* clean tungsten (110) surface, full inhibitor layer of C6H6 (bound by C6H6 → C6H5* + ½ H2), A = 1.48 nm², θ = 2.7 molecules nm⁻²: RPBE//r²SCAN+rVV10 (remark: r2SCAN+rVV10 missed its lab check on layers' densities and losses) average energy change of the reaction per molecule 0.14 eV, reaction energy of putting back the most weakly held molecule 0.69 eV
* a-HfO2 slab with 6.7 surface OH per nm², full inhibitor layer of methoxytrimethylsilane (bound by SiMe3(OMe) + H* → SiC3H9* + CH4O), A = 1.19 nm², θ = 2.5 molecules nm⁻²: HSE06-D3(BJ)//r²SCAN+rVV10 (remark: r2SCAN+rVV10 missed its lab check on layers' densities and losses; one patch of a glass that a learned potential made) average energy change of the reaction per molecule -0.54 eV, reaction energy of putting back the most weakly held molecule -0.41 eV
* amorphous Al2O3 with 7.2 OH per nm², full inhibitor layer of benzoic acid (bound by PhCOOH + OH* → C7H5O2* + H2O), 1.11 nm² cell, 4.5 molecules per nm²: rev-vdW-DF2//r²SCAN+rVV10 (remark: r2SCAN+rVV10 missed its lab check on layers' densities and losses; one patch of a glass that a learned potential made; the slab has a lower form) average energy change of the reaction per molecule -0.57 eV, reaction energy of putting back the most weakly held molecule -0.54 eV
* a-Ta2O5 slab with 4.7 surface OH per nm², full inhibitor layer of butylphosphonic acid (bound by BuPO3H2 + OH* → PC4H10O3* + H2O), A = 1.27 nm², θ = 4.7 molecules nm⁻²: ωB97M-V//r²SCAN+rVV10 (remark: r2SCAN+rVV10 missed its lab check on layers' densities and losses; one patch of a glass that a learned potential made; sensitive to the site; the slab has a lower form) average energy change of the reaction per molecule -1.28 eV, reaction energy of putting back the most weakly held molecule -1.13 eV
* a-SiO2 slab with 4.1 surface OH per nm², full inhibitor layer of bis(dimethylamino)dimethylsilane (bound by SiMe2(NMe2)2 + H* → SiC4H12N* + C2H7N), A = 1.45 nm², θ = 2.1 molecules nm⁻²: optB88-vdW//r²SCAN+rVV10 (remark: r2SCAN+rVV10 missed its lab check on layers' densities and losses; one patch of a glass that a learned potential made; the slab has a lower form) average energy change of the reaction per molecule -1.25 eV, reaction energy of putting back the most weakly held molecule -1.36 eV
* amorphous Si3N4 with 4.3 NH2 and 4.3 NH per 100 Å² of surface, full inhibitor layer of ethanol (bound by EtOH → C2H5O* + H*, opening a bond of the surface), A = 1.16 nm², θ = 1.7 molecules nm⁻²: optB88-vdW//r²SCAN+rVV10 (remark: r2SCAN+rVV10 missed its lab check on layers' densities and losses; one more molecule would fit; one patch of a glass that a learned potential made; sensitive to the site; the slab has a lower form; this layer may not form) average energy change of the reaction per molecule -1.67 eV, reaction energy of putting back the most weakly held molecule -1.64 eV
* bare C54-phase TiSi2(001), full inhibitor layer of pyridine (bound by pyridine → C5H4N* + H*), A = 1.57 nm², θ = 3.8 molecules nm⁻²: optB88-vdW//r²SCAN+rVV10 (remark: r2SCAN+rVV10 missed its lab check on layers' densities and losses; the slab has a lower form) average energy change of the reaction per molecule -1.42 eV, reaction energy of putting back the most weakly held molecule -0.82 eV
* a-TiO2 slab with 4.1 surface OH per nm², full inhibitor layer of 3-hexyne (bound by hexyne + H* → C6H11*), A = 1.46 nm², θ = 2.7 molecules nm⁻²: HSE06-D3(BJ)//r²SCAN+rVV10 (remark: r2SCAN+rVV10 missed its lab check on layers' densities and losses; one patch of a glass that a learned potential made; sensitive to the site) average energy change of the reaction per molecule -1.84 eV, reaction energy of putting back the most weakly held molecule -1.58 eV